DFT results

| compound | symmetry | functional | formation energy [eV per atom] |
|---|---|---|---|
| Sr2MnNbO6 | I4/mmm, No. 139 | r²SCAN | -3.0 |
| LuSF | P63mc, No. 186 | GGA-PBE | -2.9 |
| RbNaF2 | P4/mmm, No. 123 | r²SCAN | -2.8 |
| LiSmS2 | R-3m, No. 166 | r2SCAN+rVV10 | -2.1 |